DFT results

Ba2Zn3In2 (#12) by HSE → DOS within ~0.4 eV of E_F 0.600 states/eV per atom
Bi3Sb3S2Te7 (P1), sheet, 2 layers by HSE06+D3 (remark: doubtful) → E_vac − E_VBM 5.08 eV